According to DFT (PBEsol), Cu2SiTe3 (Imm2) has a near-Fermi-level density of states (DOS, window half-width ≈ 0.2 eV) of 0.143 states/eV per atom.
At the rVV10 level, monoclinic HfTeHI (Cm, #8) shows a mean atomic volume of 23 Å^3/atom.